DFT results

LAK + Landauer transport run on B at the Σ3 (110) twist grain boundary in bcc Mo, interstitial, 2.37 solute atoms per nm² (remark: the same calculation in r2SCAN missed its lab check on pure metals' clean boundaries; may not be converged) finished: specific resistance added to the clean boundary's = 0.086 fΩ m², specific resistance = 0.877 fΩ m², mean electron reflection probability = 49.4 %, Landauer conductance per area = 0.5630 ×10¹⁵ S/m²